WC-type niobium mononitride
functional: GGA-PBE
average DOS within approximately ±0.2 eV of the Fermi level: 0.112 states/eV per atom

Li-Mg compound LiMg (No. 187), at the lattice parameters of LiCd
functional: PBE+D3(BJ)
average DOS within approximately ±0.2 eV of the Fermi level: 0.436 states/eV per atom
⟨v_F⟩: 8.739 10⁵ m/s

Co-Pd compound Co3Pd (No. 12), spin-restricted
functional: GGA-PBE
average DOS within approximately ±0.2 eV of the Fermi level: 2.485 states/eV per atom
⟨v_F⟩: 1.971 10⁵ m/s

tantalum niobium molybdenum phosphide (Ta2NbMoP4) (No. 156)
functional: GGA-PBEsol
average DOS within approximately ±0.2 eV of the Fermi level: 0.316 states/eV per atom

magnesium cadmium silicide (MgCdSi) (No. 119)
functional: PW91
average DOS within approximately ±0.2 eV of the Fermi level: 0.479 states/eV per atom
⟨v_F⟩: 6.954 10⁵ m/s

Ag6AlSn (Pmm2)
functional: r2SCAN+rVV10
average DOS within approximately ±0.2 eV of the Fermi level: 0.277 states/eV per atom

Ag2SbPS4 (No. 12)
functional: GGA-PBE
remark: doubtful
average DOS within approximately ±0.2 eV of the Fermi level: 0.086 states/eV per atom

tungsten disulphide (No. 164), at 3 GPa
functional: GFN1-xTB (tight binding)
average DOS within approximately ±0.2 eV of the Fermi level: 0.358 states/eV per atom
⟨v_F⟩: 4.584 10⁵ m/s
enthalpy relative to the R3m phase: 251.1 meV atom⁻¹

ReSeTe (No. 186)
functional: GGA-PBEsol
average DOS within approximately ±0.2 eV of the Fermi level: 0.804 states/eV per atom

Dy-Pt-Bi compound DyPtBi (No. 216), +0.5% isotropic strain within the (001) plane
functional: GGA-PBE
remark: doubtful: the cells may be in different spin or electronic states, so their differences needn't come from the stated change
average DOS within approximately ±0.2 eV of the Fermi level: 2.539 states/eV per atom
⟨v_F⟩: 0.619 10⁵ m/s
spin polarization near E_F: -90.48 %
max. atomic spin moment m_s: 4.734 μB
ΔE vs. the undeformed cell: -13.56 meV atom⁻¹
average in-plane stress (σ_xx + σ_yy)/2 (tensile > 0): 0.508 GPa

TiMoCN (No. 156)
functional: AM05
average DOS within approximately ±0.2 eV of the Fermi level: 0.358 states/eV per atom

titanium ruthenium oxide (TiRuO4) (No. 65), shear strain of +3.6% between the [001] and [010] directions
functional: GGA-PBEsol
average DOS within approximately ±0.2 eV of the Fermi level: 0.686 states/eV per atom
ΔE vs. the undeformed cell: 4.344 meV atom⁻¹
stress in shear: 3.696 GPa

monoclinic TiO (C2/m), -3% biaxial strain in the (001) plane, other dimensions held
functional: GFN1-xTB (tight binding)
remark: doubtful: it relaxed to a cell whose proportions differ from the given one's by over 8%
average DOS within approximately ±0.2 eV of the Fermi level: 1.180 states/eV per atom
ΔE vs. the undeformed cell: 20.59 meV atom⁻¹
average in-plane stress (σ_xx + σ_yy)/2 (tensile > 0): -11.79 GPa

GeSSe (P3m1)
functional: PBE+D3(BJ)
average DOS within approximately ±0.2 eV of the Fermi level: 0.207 states/eV per atom
Hill shear modulus: 20.33 GPa
isotropic Young's modulus in the Voigt–Reuss–Hill (VRH) scheme: 51.97 GPa
elastic stiffness coefficient c11: 119.9 GPa
elastic stiffness coefficient c12: 54.99 GPa
elastic stiffness coefficient c13: 13.54 GPa

molybdenum tin selenide (MoSnSe4) (No. 10)
functional: rVV10
average DOS within approximately ±0.2 eV of the Fermi level: 0.555 states/eV per atom

rhenium boride (Re3B) (No. 63)
functional: r²SCAN
average DOS within approximately ±0.2 eV of the Fermi level: 0.547 states/eV per atom

Ag-Zn compound AgZn (No. 221), at the lattice parameters of AgCd
functional: r²SCAN
average DOS within approximately ±0.2 eV of the Fermi level: 0.266 states/eV per atom
⟨v_F⟩: 14.18 10⁵ m/s

Zn3P2 (Pn-3m), at 4 GPa
functional: r²SCAN
average DOS within approximately ±0.2 eV of the Fermi level: 0.083 states/eV per atom

Lu-Pd-In compound LuPdIn (No. 189), (0001) plane strained biaxially by +2%, remaining dimensions unchanged
functional: r²SCAN
average DOS within approximately ±0.2 eV of the Fermi level: 0.602 states/eV per atom
average in-plane stress (σ_xx + σ_yy)/2 (tensile > 0): 4.301 GPa

WCrTe4 (P-6m2)
functional: DFT-LDA
average DOS within approximately ±0.2 eV of the Fermi level: 0.552 states/eV per atom
spin polarization near E_F: 34.75 %
max. atomic spin moment m_s: 1.941 μB

CaNTe3 (No. 148)
functional: PBE+D3(BJ)
average DOS within approximately ±0.2 eV of the Fermi level: 0.256 states/eV per atom

La6ZnGeC2 (No. 123)
functional: GGA-PBEsol
average DOS within approximately ±0.2 eV of the Fermi level: 0.969 states/eV per atom

C15 ScAl2
functional: WC
average DOS within approximately ±0.2 eV of the Fermi level: 0.637 states/eV per atom

V3C2F (No. 115), +1.2% isotropic strain within the (001) plane
functional: GGA-PBE
average DOS within approximately ±0.2 eV of the Fermi level: 0.860 states/eV per atom
spin polarization near E_F: 26.41 %
max. atomic spin moment m_s: 0.708 μB
ΔE vs. the undeformed cell: 2.938 meV atom⁻¹
average in-plane stress (σ_xx + σ_yy)/2 (tensile > 0): 3.630 GPa